* intermetallic Li3Cd(110) surface (space group Fm-3m), 9.3 Å thick film: PBE+D3 (remark: doubtful: it includes the strain energy of another functional's geometry) surface energy σ 0.92 J/m2
* Ga2AlAs3 (space group Imm2), (010) surface, 18.3 Å film: vdW-DF-cx (remark: doubtful: it includes the strain energy of another functional's geometry) surface energy σ 0.76 J/m2
* YScInN3 (space group P3m1), (11-20) surface, 8.4 Å film: PBE conduction band minimum below the vacuum level 2.84 eV
* beta-NaFeO2-type ZnGeN2(100) surface, 13.6 Å thick film: PBEsol surface energy σ 1.77 J/m2
* titanium tantalum vanadium silicide Ti2TaVSi4 (space group Pmm2): RPBE density of electronic states g(E) within roughly 0.4 eV on either side of the Fermi level 0.574 states/eV per atom
* MgSnZn8O10 (space group P-4): SevenNet-l3i5 (machine-learned potential) ΔEf -1.48 eV atom⁻¹
* zirconium titanium carbide ZrTi2C3 (space group P-3m1): PBE unit-cell edge length a 3.165 angstrom, c 7.711 angstrom, ρ 5.537 g/cc, mean nearest-neighbour distance 2.218 angstrom, shortest interatomic distance 2.201 angstrom
* tungsten chromium molybdenum oxide W2CrMoO12 (space group Cm), sheet, 2-layer-thick film: r2SCAN+rVV10 (remark: doubtful) energy of cleavage 0.45 J/m2